| Formula | Symmetry | Functional | Result |
|---|---|---|---|
| CuLaSeS | P2₁/c | r2SCAN | rms vibrational amplitude of La in the a direction at 298 K 0.095 Å; root mean square displacement (RMSD) of La along the crystallographic b axis at 298 K 0.080 Å; root-mean-square displacement of lanthanum along the c axis at 298 K 0.088 Å; rms vibrational amplitude of Cu in the a direction at 298 K 0.112 Å; root mean square displacement (RMSD) of Cu along the crystallographic b axis at 298 K 0.138 Å; root-mean-square displacement of copper along the c axis at 298 K 0.124 Å |
| GaZn₂O₂N | Cmc2₁ | r2SCAN | rms vibrational amplitude of Zn in the a direction at 298 K 0.078 Å; root mean square displacement (RMSD) of Zn along the crystallographic b axis at 298 K 0.079 Å; root-mean-square displacement of zinc along the c axis at 298 K 0.082 Å; rms vibrational amplitude of Ga in the a direction at 298 K 0.070 Å; root mean square displacement (RMSD) of Ga along the crystallographic b axis at 298 K 0.067 Å; root-mean-square displacement of gallium along the c axis at 298 K 0.066 Å |
| CrBa₂S₃ | Pnma | r2SCAN+rVV10 | rms vibrational amplitude of S in the a direction at 298 K 0.113 Å; root mean square displacement (RMSD) of S along the crystallographic b axis at 298 K 0.102 Å; root-mean-square displacement of sulfur along the c axis at 298 K 0.108 Å |
| CsFeS2 | Immm | r2SCAN+rVV10 | rms vibrational amplitude of Cs in the a direction at 298 K 0.163 Å; root mean square displacement (RMSD) of Cs along the crystallographic b axis at 298 K 0.167 Å; root-mean-square displacement of cesium along the c axis at 298 K 0.167 Å; rms vibrational amplitude of Fe in the a direction at 298 K 0.103 Å; root mean square displacement (RMSD) of Fe along the crystallographic b axis at 298 K 0.138 Å; root-mean-square displacement of iron along the c axis at 298 K 0.153 Å |
| AgMgCa | Pnma | r2SCAN | rms vibrational amplitude of Ag in the a direction at 298 K 0.122 Å; root mean square displacement (RMSD) of Ag along the crystallographic b axis at 298 K 0.118 Å; root-mean-square displacement of silver along the c axis at 298 K 0.125 Å |
| Zn₂BaO₃ | Immm | r2SCAN | rms vibrational amplitude of Ba in the a direction at 298 K 0.080 Å; root mean square displacement (RMSD) of Ba along the crystallographic b axis at 298 K 0.092 Å; root-mean-square displacement of barium along the c axis at 298 K 0.089 Å; rms vibrational amplitude of Zn in the a direction at 298 K 0.080 Å; root mean square displacement (RMSD) of Zn along the crystallographic b axis at 298 K 0.086 Å; root-mean-square displacement of zinc along the c axis at 298 K 0.071 Å |
| Cu2FeSnS4 | P-42m | r2SCAN | root-mean-square displacement of sulfur along the c axis at 298 K 0.094 Å; root mean square atomic displacement (S, ⊥ c, 298 K) 0.098 Å |
| Al2GeS | I-42d | r2SCAN | root-mean-square displacement of aluminum along the c axis at 298 K 0.098 Å; root mean square atomic displacement (Al, ⊥ c, 298 K) 0.099 Å; root-mean-square displacement of germanium along the c axis at 298 K 0.093 Å; root mean square atomic displacement (Ge, ⊥ c, 298 K) 0.094 Å; root-mean-square displacement of sulfur along the c axis at 298 K 0.089 Å; root mean square atomic displacement (S, ⊥ c, 298 K) 0.088 Å |